ZrCoNiZn (F-43m), (110) surface, 8.5 Å film; r2SCAN+rVV10; work function: 4.10 eV
CaAuIn (Pnma), (100) surface plane, 14.6 Å thick; v2-sregTM; calculated band gap: 0.00 eV
Pt3TeS4Se (R3); r2SCAN+rVV10; formation energy: -0.46 eV per atom
AgSbTe (C2/m); PBEsol; volume: 26.7 Å³ per atom